First-principles data

r²SCAN run on cubic CsPbF3 (Pm-3m, #221) finished: calculated energy band gap = 3.2 eV
DD-r²SCANH with spin-orbit coupling run on kyawthuite (BiSbO4) finished: calculated energy band gap = 4.8 eV
HSE06 run on LuSeF (Cmcm, #63) finished: calculated energy band gap = 3.4 eV
HSE06 run on BeCN2 (P21/c, #14) finished: calculated energy band gap = 2.7 eV
HSE06 run on BaAgBi (P4/nmm) finished: calculated energy band gap = 0.0 eV
r²SCAN+rVV10 run on MgAl2Se4 (I-4, #82) finished: calculated energy band gap = 3.3 eV
PBE0 run on ScAlO3 perovskite finished: calculated energy band gap = 7.4 eV
r²SCAN+rVV10 run on PbHfSi2O8 (Pmma, #51) finished: calculated energy band gap = 2.0 eV